First-principles data

According to HISS, BaEu3Zn2 (P4mm, No. 99) has a density of states within about 0.2 eV of the Fermi energy of 0.694 states/eV per atom, a DOS spin polarization near EF of -5.96 % and a highest spin magnetic moment among all atomic sites of 7.139 μB.